Computed values

Within MACE-MPA-0 (machine-learned potential), the (010) face of Pd2B [No. 58] (12.7 Å film) is found to have an E_surf of 1.6 J/m^2.
Within HSEsol, Hf substituting for Pt in CoPt3 [Pm-3m] (1 in 24) (remark: doubtful) is found to have a total magnetization of the cell of 23.53 Bohr magnetons.
A neutral nitrogen vacancy defect (next to 3 In and 3 Y) in YSc3In2N6 [No. 164] (36-atom cell) was studied in r2SCANh (remark: doubtful), where its total magnetization of the cell equals 0.999 Bohr magnetons.
An iron substitutional on tantalum (3-fold site) in Ta4AlC3 MAX phase (12.5% Fe) was studied in r2SCAN, where its unit cell dimension a equals 3.104 Å, its c-axis length equals 23.63 Å, its average nearest-neighbor distance at the 3-coordinate dopant site equals 1.902 Å and its volumetric strain based on volume per atom equals -3.454 %.
Within HSE06, RhAg8 [I4/mmm] is found to have an electronic density of states near the Fermi level (within about 0.2 eV) of 0.286 states/eV per atom.
A tin substitutional on indium (site 6 of 6) in IrIn6Se2S [No. 1] (16.7% Sn) was studied in HSE06 (remark: doubtful: the average over energy may be far from the value at the Fermi level itself, and can even change the other way), where its electronic density of states near the Fermi level (within about 0.4 eV) equals 0.092 states/eV per atom.
SrPdF5 [No. 15] was studied in HSE06 (remark: doubtful: a missing or small moment may come from starting with too little spin, or none), where its theoretical largest gap near EF equals 1.109 eV and its theoretical ε(lowest unoccupied) − ε(highest occupied) equals 0.000 eV.
Mo2Cr2CN3 [P3m1] was studied in r2SCAN, where its electronic density of states near the Fermi level (within about 0.4 eV) equals 0.454 states/eV per atom.